Calculated properties

DFT (LDA) run on Sr3Ta2O8 [R-3m] finished: formation energy per atom = -3.27 eV atom⁻¹
DFT (PBEsol) run on RhCu2 [P-3m1] finished: formation energy per atom = 0.04 eV atom⁻¹
PET-MAD-S 1.6 (machine-learned potential) run on Ta4Mo5 [I4/mmm] finished: formation energy per atom = -0.10 eV atom⁻¹
PET-OMat-S (machine-learned potential) run on Au2Zn2In [I4/mmm] finished: formation energy per atom = -0.19 eV atom⁻¹